First-principles data

Task: estimate the PBE-D3(BJ) result for SiO2 with the ATS framework at 380 K and 8 bar.
Answer: framework energy above the quartz analogue 10.2 kJ/mol per T

Task: estimate the PBE-D3(BJ) result for BPO4 (framework type CAN) at T = 300 K and p = 2.5 bar.
Answer: framework energy above the quartz analogue 1.44 kJ/mol per T